Within ωB97M-V//ωB97X-D3(BJ), gaseous NbPhCl4 (name: tetrachloro(phenyl)niobium) is found to have a Nb 4d weight in the excess-electron MO of the relaxed anion of 71 %, a Cl 3p weight in the excess-electron MO of the relaxed anion of 18 %, a C 2p weight in the excess-electron MO of the relaxed anion of 6 %, a contribution from outside the free atoms' occupied shells to the extra electron's orbital in the optimised anion of 5 % and an rms radius of the added electron's orbital at the anion equilibrium geometry of 1.7 Å.